Computed values

| compound | symmetry | case | functional | result |
|---|---|---|---|---|
| L10 FeNi | P4/mmm | (100) surface | r2SCAN meta-GGA | surface energy 2.6 J m⁻² |
| NiGaW2O8 | Pc | - | r2SCAN+U | mass density 8.13 g/cm3; ΔE vs. competing phases 37 meV atom⁻¹ |
| Ag2TeSe2 | Cmc21 | - | r2SCAN+rVV10 | bulk elastic modulus 22 GPa |
| orthorhombic Y3CoO6 | Cmc2_1, #36 | temperature: 300 | HSE06 hybrid DFT | four-phonon scattering rate normalized to the total rate for heat-carrying phonons at 300 K (BTE at the HSE06 level) 5.0 %; mean free path above which phonons carry half of the heat at 300 K (Boltzmann transport, HSE06) 35.5 nm |